First-principles data

r2SCAN predicts that AlNbO4 (space group Pnc2) (+2.4% axial strain in the [100] direction) (remark: without LO-TO splitting) has a highest Γ-point phonon frequency of 874 cm^-1.
PET-OMat-S (machine-learned potential) gives BaSrAgBi (space group F-43m) (remark: without LO-TO splitting) a highest Γ-point phonon frequency of 93 cm^-1.